{"compound": "Au6Sb3TeSe2", "space_group": "Cm, No. 8", "method": "DFT-PBEsol", "average distance from Te to its 3 nearest neighbors [Å]": 2.728, "average distance from Se to its 3 nearest neighbors [Å]": 2.675}